Ir2IBr5 (P1) by HSE06 (remark: doubtful: it includes the strain energy of another functional's geometry) → energy of mixing from IrI3 and IrBr3 in the C2/m structure 4.565 meV/atom